Computed values

MgO in Fm-3m, Tc on Mg's site, charge 0, spin 1/2, about D4h symmetry, nucleus: Mg with 6 O at 2.09 to 2.12 Å, 2.99 Å from the atom with the most spin, mean of 4 alike by PBEsol on HSE06 geometries → e²qQ/h for ²⁵Mg 0.88 MHz, net unpaired spin inside the atomic Voronoi polyhedron 0.005 electrons
zirconium impurity at the CSL Σ3 (112)[11̄0] symmetric tilt boundary in face-centred cubic aluminum, one solute atom per 0.78 nm² by r2SCAN (remark: not checked against measurements; may depend on the cell's size) → segregation energy to the free surface, referenced to a substitutional solute in bulk Al, most favourable site on either fracture surface (negative favours segregation) 0.09 eV